First-principles data

At the ωB97X-D3(BJ) level, the gas-phase protolysis ZrCl4 + CH3CH(CH3)OH → Zr(CH3CH(CH3)O)Cl3 + HCl shows a Zr–O internuclear separation for the new bond in the first-listed product of 1.86 angstrom, a Mayer bond index for the Zr-O bond formed in the first product of 1.09, a Hirshfeld atomic charge of zirconium in product 1 of 0.68 e, a r(H–Cl) for the bond formed in the second product of 1.28 angstrom and a Mayer bond order between the newly bonded H and Cl atoms in the second product of 0.99. At the B3LYP-D4/C-PCM level, the TS3 structure on the Zr–O cleavage pathway of Zr(OH)2F-OZr(OH)3 (a molecular model of ZrO2) reacting with H3PO4 in water (3 further explicit waters, etchant at 1 mol/L, a path on which the metal first binds the new group; at this point: Zr-O breaks) shows a Zr–O_LG distance (LG: leaving group) of 3.250 angstrom and a modulus of the imaginary frequency ωi of 83 1/cm.